Simulation summary

r²SCAN+rVV10 gives Be-doped wurtzite ZnO with Be on 8.33% of cation sites ((0001) thin film under 0% biaxial strain, one quasirandom Zn₄₄Be₄O₄₈ supercell) a mean Born effective charge of zinc at right angles to the c axis of 2.07 e, a Z*_33(Zn), mean, with axis 3 along c of 2.12 e, a mean Born effective charge of beryllium at right angles to the c axis of 1.96 e, a Z*_33(Be), mean, with axis 3 along c of 1.99 e, a mean Born effective charge of oxygen at right angles to the c axis of -2.06 e and a Z*_33(O), mean, with axis 3 along c of -2.11 e.